Ca2YbRuO6 (P21/c, no. 14) by r2SCAN => highest magnetic moment on any atom 1.58 μ_B, saturation magnetisation μ_0M_s 0.00 T, energy change from FM to the most stable non-FM ordering -28 meV per magnetic atom
Ni5V2O8F4 (P-1) by r2SCAN => highest magnetic moment on any atom 1.66 μ_B, saturation magnetisation μ_0M_s 0.00 T, energy change from FM to the most stable non-FM ordering -7 meV per magnetic atom